cubic Ce$_{3}$CBi (space group Pm$\bar{3}$m) by r²SCAN+rVV10 => E$_{f}$ -0.6 eV/atom
orthorhombic Pd$_{6}$SiAs (space group Pmc2$_{1}$), He in an interstitial position by MS2 (remark: in a cell of 16 atoms) => binding energy of a single interstitial He atom -2.49 eV, volume change on inserting one He atom 8.4 Å3
Zn2In2Se5 (space group P3m1) by r²SCAN+U+rVV10 => mass density 5.55 g cm⁻³, decomposition energy (negative if stable) 69 meV/atom, density of states at the Fermi energy 0.00 per eV per atom
tetragonal W$_{2}$TaB$_{2}$ (space group P4/mbm) by r2SCAN => theoretical energy band gap 0.0 eV